ordered Na₀.₅Li₀.₅CaLuSiO₄F₂(111) (Fdd2, #43) by r²SCAN (remark: may be polar) → surface energy 1.2 J/m²
Bi₂TiO₅ (Cmc2₁, #36), In substituting for Ti by the study of a defect (r2SCAN, against HSE06's band edges, with one trapped carrier's self-interaction removed) → defect's formation energy in mid-gap, under the growth that favours it 0.53 eV
Ag₃₂SbO₁₆N₁₅S₈ (P1, #1) by r²SCAN → volume 16 Å³ per atom
Ca₂RhNbO₆ (P2₁/c, #14) by HSE → computed least direct gap 2.74 eV, computed band gap with spin-orbit coupling 2.68 eV, density 5.32 g/cm³, energy above competing phases -3 meV/atom
Hf18Si19 (P-4m2) by DFT-LDA → mean surface energy of the equilibrium shape 1.69 J/m², share of the equilibrium shape on its main form of face 40 %, flatness of the equilibrium shape 1.41, elongation of the equilibrium shape 1, sphericity of the equilibrium shape 0.84, formation energy of a 5 nm particle -0.597 eV per atom
LiZn₈GaSe₂S₈ (P2/m, #10) by G₀W₀@r2SCAN → computed band gap by G0W0 2.99 eV
kesterite Ag₂CdSnSe₄(110) by r2SCAN+rVV10 (remark: perhaps lowered by a distortion) → surface energy 0.6 J/m²
BaInCl (R-3m) by r2SCAN+rVV10 → volume 34 Å³ per atom
GdMoN3 (C2/c), (010) surface by r²SCAN → surface energy 1.1 J/m²
Au₂Ta₁₂N₁₁ (R3̄m, #166) by r²SCAN → net magnetic moment 0.0 μB per atom
Lu2Mo3O12 (C2/c), (023) surface by r²SCAN → surface energy 0.6 J/m²
Li₂SnTeO₆(010) (Pnn2, #34) by band alignment in G0W0 (on r2SCAN's bands) → ionisation energy by G0W0 9.72 eV, electron affinity by G0W0 at the most stable face 4.60 eV
Rb₂MgSnO₄ (I4̄, #82) by r²SCAN → net magnetic moment 0.0 μB per atom
Ta₃C₂N (Immm, #71) by r²SCAN → net magnetic moment 0.0 μB per atom
ZnNi₃O₄ (I4/mmm, #139) by HSE → net magnetic moment 0.0 μB per atom
CsNaLiSb (P21/m) by r2SCAN+rVV10 → bulk modulus 14 GPa
DyTm₃O₆ (Ibca, #73) by r²SCAN (remark: 4f moments left out) → net magnetic moment 0.0 μB per atom
Y2NiBi2 (R3m), (01-18) surface by r²SCAN (remark: on the second side of (01−18), with the saddle 0.79 eV below the gas) → barrier to splitting gaseous H2 in r2SCAN 0 eV
silver arsenide (Ag₃As) (Pmmn, #59) by r²SCAN → volume 18 Å³ per atom
K₂PdSe₂ (Immm, #71) by the study of doping limits (r2SCAN+rVV10, against HSE06's band edges) → p-type doping limit above the valence-band top -1.03 eV, n-type doping limit below the conduction-band bottom -0.48 eV
CaLaAlSiO₆ (F4̄3m, #216) by r²SCAN → net magnetic moment 0.0 μB per atom
YPt2Sn (P63/mmc), (10-12) surface by r²SCAN → surface energy 1.3 J/m²
Rb3V5O14 (P31m) by r²SCAN → net magnetic moment 0.0 μB per atom
Na3LiSi3B9 (R-3m) by r2SCAN+rVV10 → formation energy -0.1 eV per atom